Calculations on the (1 1 8) facet of Fe-Co compound Fe4Co (space group No. 139) with DFT-r2SCAN yield a surface energy of 2.89 J/m2.